Ge(100)-(2×1):OH,H with one OH and one H per dimer and the OH groups aligned along one side of the row, reaction O-H* + SiH(NMe2)3 → O-SiH(NMe2)2* + HNMe2 (first ligand exchange), 1.28 nm² supercell by transition-state theory on r²SCAN+rVV10 (remark: this method missed its lab check on barriers) → log10 of the rate constant of crossing the barrier in s⁻¹ (from the adsorbed state, 100 °C) 3.7, log10 of the rate constant of crossing the barrier in s⁻¹ (from the adsorbed state, 200 °C) 5.6, log10 of the rate constant of crossing the barrier in s⁻¹ (from the adsorbed state, 300 °C) 6.8, log10 of the rate constant of crossing the barrier in s⁻¹ (from the adsorbed state, 400 °C) 7.6
SiO2(101) (α-cristobalite, 4.9 single silanols/nm²), reaction O-B(NMe2)2* + H2O → O-B(NMe2)(OH)* + HNMe2 (co-reactant's ligand exchange; following O-H* + B(NMe2)3 → O-B(NMe2)2* + HNMe2; the grafted B is bonded to one O of the surface), cell area 1.63 nm² by transition-state theory on r²SCAN+rVV10 (remark: this method missed its lab check on barriers; a lower path may exist) → log10 of the rate constant of crossing the barrier in s⁻¹ (from the adsorbed state, 300 °C) 5.1, log10 of the rate constant of crossing the barrier in s⁻¹ (from the adsorbed state, 400 °C) 6.2